[rMS-RPBEl] AgGaTe2 (11-20) in R3m, 11.1 Å film: ionization potential (IP) = 4.72 eV
[DFT-PBEsol] CoNi2Te2 in Ibam: mean atomic volume = 15.7 Å³/atom
[DFT-HSE06] GaIn3AlN5 in Imm2: calculated band gap = 1.36 eV
[N12] Hf6RhSn2 in P-62m, Sc_{Hf} (13-fold site), 1 in 18: near-Fermi-level density of states (DOS, window half-width ≈ 0.4 eV) = 0.835 states/eV per atom